DFT results

monoclinic Ir3Sr4C5 (space group #12) by r²SCAN -> reflectance (450 nm) 35 %, reflectance (550 nm) 33 %, reflectance (633 nm) 34 %, reflectance (650 nm) 35 %
tetragonal PaAg3F8 (space group #139) by r²SCAN -> volume 15 Å³/atom
orthorhombic SnGaInLa (space group #47) by r²SCAN -> elastic constant (C44) 38.3 GPa, elastic constant (C55) 32.7 GPa, elastic constant (C66) 34.6 GPa
orthorhombic SnSc4GeN (space group #63) by r²SCAN -> shear modulus 54.1 GPa, Young's modulus 137 GPa, Poisson ratio 0.26, density 4.72 g/cm³, hydrostatic bulk modulus 95.9 GPa, universal anisotropy index 0.59